Computed values

Q: What does optB88-vdW//rev-vdW-DF2 give for SiBr3/Mo(110) (remark: the same calculation in rev-vdW-DF2 missed its lab check; some starts fell apart, so it may be short-lived)?
A: The energy of formation from HBr(g), SiH4(g) and H2(g) is -4.06 eV.

Task: estimate the DFT (r2SCAN) result for Cl_i in low-density a-InGaZnO4 (ρ = 5.24 g/cm³) (E_F = E_CBM, with respect to ½Cl2, site geometry at charge -1: chloride ion, d(Cl–Zn) = 2.31 and 2.36 Å) (remark: a learned potential made the glass; not checked against measurements; one site in one model).
Answer: E^f (q = -1) -1.60 eV

Q: What does r2SCAN+rVV10//rev-vdW-DF2 give for CHCCC adsorbed on Ru(10-15) (remark: the same calculation in rev-vdW-DF2 missed its lab check)?
A: The formation energy referenced to gas-phase CH4 and H2 is 4.98 eV.